Simulation summary

[HSE06] Na in P63/mmc, r2SCAN structure: ballistic-limit conductance per cross-sectional area, current crossing the (0001) plane = 0.526 ×10¹⁵ S/m², ballistic-limit conductance per cross-sectional area, current crossing the (10-10) plane = 0.525 ×10¹⁵ S/m², ballistic-limit conductance per cross-sectional area, current crossing the (11-20) plane = 0.525 ×10¹⁵ S/m², ballistic-limit conductance per cross-sectional area, current crossing the (10-11) plane = 0.524 ×10¹⁵ S/m²
[r2SCAN+rVV10] Si(111) surface with each topmost Si atom bonded to one F atom, etch step (*Si)3SiF + NH3(g) → (*Si)3Si(NH2) + HF(g) (NH3 replacing F), 1.15 nm² cell (remark: not checked against measurements): ΔE_ads prior to reaction (< 0 when bound) = -0.39 eV, ΣE(isolated products) − ΣE(isolated reactants) = 0.53 eV, reaction energy before product desorption (relative to isolated reactants) = 0.13 eV, desorption energy of the gas-phase product = 0.40 eV
[scalar-relativistic ωB97M-V] Te–Hg pair (neutral atoms, isolated), lowest electronic state found, relative to the separate atoms (remark: not checked against measurements): interaction energy ΔE_int at 0.4 Å = 8904.7 eV, interaction energy ΔE_int at 0.45 Å = 6235.2 eV, interaction energy ΔE_int at 0.5 Å = 4524.0 eV, interaction energy ΔE_int at 0.6 Å = 2546.9 eV, interaction energy ΔE_int at 0.7 Å = 1479.6 eV, interaction energy ΔE_int at 0.8 Å = 891.2 eV
[DD-PBE0 on HSE06 geometries] bixbyite In2O3 in Ia-3, vacancy of In next to interstitial H, charge -1, spin 1/2, on the In site with 6 O at a mean 2.19 Å, about C1 symmetry, nucleus: H with 1 O at 0.98 Å, part of the defect, 3.6 Å from the atom with the most spin (remark: this charge is never the stable one): isotropic ¹H HFCC a_iso = 0.03 MHz, electron–nuclear dipolar coupling A_dip of ¹H (A∥ = A_iso + 2A_dip) = 1.64 MHz, net spin within the atom's Voronoi cell = -0.001 electrons
[HISS] V_O with 2 added H near the a-HfO2/a-InGaZnO4 interface, 2.4 Å into the amorphous InGaZnO4 from interface 1 (remark: one site in one model; shallow levels aren't counted; the passivant doesn't stay bonded at the defect; includes a wider rearrangement of the stack): stable charge state q for any EF in the a-InGaZnO4 gap = 4 e
[PBEsol] Σ21 (4-21)[11-2] symmetric tilt grain boundary in CsCl-type RhAl (remark: not checked against measurements): work of separation, W_sep = 3.26 J/m^2
[r2SCAN + harmonic transition-state theory] Ti in P63/mmc, N migration by the interstitial mechanism, in the fastest direction, along [001], under 1 bar each of NH3 and H2, as if the solution stayed dilute and no compound formed (remark: this method missed its lab check on diffusivities; beyond the dilute limit, so only a formal value): log₁₀ of the permeability Φ (atoms m⁻¹ s⁻¹) at 100 °C = 38.8, log₁₀ of the permeability Φ (atoms m⁻¹ s⁻¹) at 400 °C = 32.2, log₁₀ of the permeability Φ (atoms m⁻¹ s⁻¹) at 800 °C = 29.4
[transition-state theory on ωB97M-V//r2SCAN+rVV10] amorphous SiO2 surface with an OH density of 4.1 nm⁻², reaction O-H* + SiH2(NEt2)2 → O-SiH2(NEt2)* + HNEt2 (SiH2(NEt2)2 = bis(diethylamino)silane), 1.45 nm² cell, gas at 10 Pa (remark: not checked against measurements; one patch of a glass that a learned potential made; the reference surface relaxed to a lower form; the slab has a lower form): log10 of the first-order rate constant for desorption of the gaseous product in s⁻¹ at 250 °C = 12.5
[r2SCAN] (31-43) twin boundary in Mg-type Hf (remark: not checked against measurements; may depend on the cell's size; the boundary is a wide layer): work of separation, W_sep = 3.25 J/m^2
[LC-ωPBE-D3(BJ)/SMD//B3LYP-D4] the aqueous cleavage of the Si-Si bond of Si(SiH3)F2-SiH3 (a cluster model of silicon) by HF, 2 further explicit waters, etchant at 1 mol/L, associative path (remark: this method missed its lab check; the change with temperature is unreliable): decadic logarithm of the Eyring–Polanyi rate per bond in s⁻¹ at 80 °C with etchant at 1 mol dm⁻³ = -4.1
[DD-PBE0] nitrogen-on-oxygen substitutional defect in amorphous indium-gallium-zinc oxide (In:Ga:Zn molar ratio of 3:1:2), mean over sites (remark: a learned potential made the glass; not checked against measurements, and a related check on crystals missed): charge-state transition level (+/-) under the CBM = 0.89 eV, charge-state transition level (+/-) referenced to the VBM = 2.07 eV
[HSE06] α-Al2O3 in R-3c, Ce on Al's site, charge +1: Ce–O distance to the 3 nearest O neighbors = 2.05 angstrom, k_stretch(Ce–O) for the 3 nearest O atoms = 15.4 eV/Å², distance from Ce to each of its 4th through 6th closest O neighbors = 2.34 angstrom, Ce–O stretching force constant for the 4th to 6th nearest O atoms = 3.3 eV/Å²
[LAK on r2SCAN geometries] a-InGaZnO4 model prepared by cooling at 270 K/ps, H atom (neighbours In at 1.73 Å (which has 5 O); nearest O at 2.43 and 2.68 Å) at an O vacancy holding two H (charge 0; as two H on metals; the missing O was bonded to 1 In, 1 Ga and 2 Zn; nearest metals Ga at 1.9 Å, Zn at 2.1 Å, Zn at 3.1 Å, In at 3.3 Å and In at 3.4 Å) (remark: such values missed their lab check, which had only other elements; a learned potential made the glass; includes a lasting rearrangement of the glass): ²H quadrupole coupling C_Q (eQV_zz/h) = 0.065 MHz, quadrupole asymmetry parameter η = 0.05
[r2SCAN+rVV10] clean copper (111) surface, reaction RuO4 → RuO4* (between the inhibitors) at a full inhibitor layer of trichloro(propyl)silane (bound by Si(nPr)Cl3 → SiC3H7Cl2* + Cl*; 2.0 per nm²), 1.48 nm² cell (remark: not checked against measurements; the inhibitors move aside, over an unknown barrier; the top may be a constrained point on the way into the layer): apparent activation energy relative to the separated reactants = -0.43 eV, activation barrier relative to the adsorbed state = 0.25 eV
[r2SCAN+rVV10] a 4-atom Co cluster on bare β-Mo2N(001), lowest form found, unreacted with the surface (remark: this method missed its lab check; rests on an intact structure that is metastable against reacting with the surface; the program warned about an electronic state; the slab's magnetism may be an artefact): energy released per atom when isolated adatoms aggregate into the cluster (positive if exothermic) = 0.29 eV, dissociation energy for loss of one atom as an isolated adatom = 0.47 eV, average energy per atom needed to remove all atoms of the cluster from the surface to vacuum as free atoms = 4.05 eV, dissociation energy into adsorbed 2-atom and 2-atom clusters = 1.25 eV
[scalar-relativistic LDA] S–Rh pair (neutral atoms, isolated), lowest electronic state found, head-on collision, by centre-of-mass energy (remark: not checked against measurements): closest-approach distance at 1 eV = 1.536 angstrom, closest-approach distance at 3 eV = 1.490 angstrom, closest-approach distance at 10 eV = 1.380 angstrom, closest-approach distance at 30 eV = 1.215 angstrom, closest-approach distance at 100 eV = 0.993 angstrom, closest-approach distance at 300 eV = 0.783 angstrom
[transition-state theory on r2SCAN+rVV10] Cu2O(100) model of the Cu native oxide, with 5.6 bridging OH sites per nm², reaction [C4H9O3P]H* + HfCl4 → [C4H9O3P]HfCl3* + HCl at a full inhibitor layer of butylphosphonic acid (bound by BuPO3H2 + OH* → PC4H10O3* + H2O; 5.6 per nm²), 1.43 nm² cell, gas at 10 Pa (remark: not checked against measurements; from a constrained structure, not a true saddle; with estimated vibrations): Arrhenius activation energy for reaction from the adsorbed state (250 °C) = 4.29 eV, log10 of the prefactor of the reaction from the adsorbed state in s⁻¹ at 250 °C = 12.5, log10 of the first-order rate constant for reaction of the adsorbed species, in s⁻¹, at 250 °C = -28.8, log10 of the reactive sticking probability at 250 °C = -43.2
[r2SCAN] ordered Hf0.5Zr0.5O2 in Pc, carbon–carbon defect pair (CO–CO), polar orthorhombic phase, Hf and Zr in alternate (001) planes, charge 0, at a 4-fold site of O, C1 symmetry, atom: the other of the defect's two C, with 1 C, 2 Zr and 2 Hf as neighbours: ωE (stiffest axis, all other atoms clamped) = 1047 cm^-1, middle principal Einstein frequency of the atom with the rest of the lattice held fixed = 721 cm^-1, lowest principal Einstein frequency of the atom with the rest of the lattice held fixed = 415 cm^-1
[r2SCAN on HSE06 geometries] m-hafnia, sulfur replacing oxygen (SO), charge +3, spin 1/2, on the O site with 3 Hf at a mean 2.08 Å, about C1 symmetry, nucleus: O with 1 S at 1.70 Å and 3 Hf at 2.21 to 2.33 Å, 1.7 Å from the atom with the most spin (remark: this charge is never the stable one; in a test radical the isotropic part was over 25% off the all-electron value): isotropic ¹⁷O HFCC = -31.2 MHz, axial component of the ¹⁷O hyperfine tensor, (A∥ − A_iso)/2 = -25.0 MHz
[r2SCAN+rVV10] BF3 adsorbed on bare Si0.5Ge0.5(100), with buckled dimers (p(2×2)), coverage 0.82 per nm², intact (remark: one random arrangement of the alloy; at best metastable, as a reacted form is lower in r2SCAN+rVV10): shortest non-bonded adsorbate B to surface Ge distance = 3.17 angstrom, largest-magnitude change in B-F bond length on adsorption (signed) = 0.010 angstrom
[rev-vdW-DF2] ring opening of adsorbed cyclo[CCCCHCH] to CCHCHCC* on Ru(10-15): C–C distance at the transition state (breaking bond) = 1.91 angstrom, magnitude of the TS imaginary frequency with the slab atoms held fixed = 324 cm^-1, net QTAIM charge on the adsorbate in the transition state = -1.14 e, zero-point energy correction to the forward activation energy = -0.05 eV
[r2SCAN (VASP)] gallium arsenide in F-43m, P substituting for As at the (110) antiphase boundary, after sliding sideways from the ideal structure, charge 0 (remark: not checked against measurements; the reference site may not be converged): segregation energy at the site closest to the fault plane (negative = bound) = 0.028 eV, segregation energy at the lowest-energy site near the fault (negative = bound) = -0.023 eV
[a collision-limit estimate on PBE0-D3(BJ)] gas-phase reaction HfCpBr3 → HfCpBr2 + Br (remark: not checked against measurements): log10 of the upper limit to the high-pressure-limit rate constant (s⁻¹) at 200 °C = -28.9, log10 of the upper limit to the high-pressure-limit rate constant (s⁻¹) at 300 °C = -20.9, log10 of the upper limit to the high-pressure-limit rate constant (s⁻¹) at 400 °C = -15.3
[r2SCAN-D4//PBE0-D3(BJ)] gas-phase reaction La(OiPr)3 → La(OiPr)2 + OiPr (remark: not checked against measurements): enthalpy of bond dissociation at 298 K = 431.4 kJ/mol
[ωB97M-V/SMD//B3LYP-D4] second transition state for Si-N bond cleavage in the silicon nitride cluster model Si(NH2)F2-NH2 by HF in water, 3 further explicit waters, etchant at 1 mol/L, associative path; at this point: 2 H transfers: Wiberg bond order between the central Si and the leaving N = 0.84, q_IAO(central Si) = 1.93 e, partial charge on the leaving nitrogen from intrinsic atomic orbital analysis = -1.03 e
[RPBE ΔSCF on r2SCAN+rVV10 geometries] bare TiN(100), Hf atom (bonded to 4 F, and to N of the surface) of intact adsorbed HfF4, coverage 0.86 per nm² (remark: not checked against measurements; less sure for a transition metal in a compound): EB(Hf 4f7/2) + Φ(adsorbate-free surface) − EB(Hf 4f7/2 of Hf bonded to 4 F in gas-phase HfF4) = -5.81 eV
[ωB97M-V//ωB97X-D3(BJ)] gas-phase dissociation Se(OH)(OMe)⁺ → Se(OH) + OCH3⁺ (rearranged) (remark: not checked against measurements): reaction energy for dissociation at 0 K = 1.09 eV
[r2SCAN+rVV10] polar Pca2₁ HfO2 with cation-site fractions of 12.5% Sc and 12.5% Nb, stress-free, one quasi-random Hf24Sc4Nb4O64 cell, single domain, axis 1 the long one and 3 along the polarization as counted from fluorite (remark: not checked against measurements): elastic stiffness constant C44 = 93 GPa, elastic stiffness constant C55 = 92 GPa, elastic stiffness constant C66 = 134 GPa
[PBEsol + Landauer transport] nickel at the Σ5 [001](210) symmetrical tilt grain boundary in fcc rhodium, substituting for Rh, 3.1 solute atoms per nm² (remark: the same calculation in r2SCAN missed its lab check on pure metals' clean boundaries; what a magnetic solute adds depends strongly on the functional; the functionals differ on the solute's moment; may not be converged; its magnetic state is unsure): excess specific resistance relative to the clean boundary = 0.098 fΩ m², ASR (area-specific resistance) = 0.416 fΩ m², average reflection probability R = 49.3 %, Landauer conductance per unit area = 1.187 ×10¹⁵ S/m²
[r2SCAN+rVV10] a free-standing (001) film of 10 cation layers cut from rutile (P42/mnm) TiO2, bare (remark: not checked against measurements): avg. bond length (cation layer no. 1 from the surface, top/bottom avg.) = 1.820 angstrom, avg. bond length (cation layer no. 2 from the surface, top/bottom avg.) = 1.925 angstrom, avg. bond length (cation layer no. 3 from the surface, top/bottom avg.) = 1.920 angstrom, avg. bond length (cation layer no. 4 from the surface, top/bottom avg.) = 1.935 angstrom, avg. bond length (cation layer no. 5 from the surface, top/bottom avg.) = 1.934 angstrom
[HSE06 on r2SCAN+rVV10 geometries] Ca-for-Ba substitution at the (100) 180° domain wall of tetragonal BaTiO3, with a and b clamped to SrTiO3, charge 0, defect at (0, 0, 0) of the non-polar parent's cell, one defect per 65 Å² of wall, wall moving held flat (remark: not checked against measurements; may not be converged with the cell's length): pristine-wall migration barrier for the same area of wall = 0.413 eV
[ωB97M-V/SMD//B3LYP-D4] third transition state in the aqueous cleavage of the Si-O bond of Si(OH)F2-OSiH3 (a cluster model of SiO2) by water (helped by H3PO4), 3 further explicit waters, etchant at 1 mol/L, associative path; at this point: H transfer: Wiberg bond order between the central Si and the leaving O = 0.47, q_IAO(central Si) = 1.97 e, partial charge on the leaving oxygen from intrinsic atomic orbital analysis = -0.92 e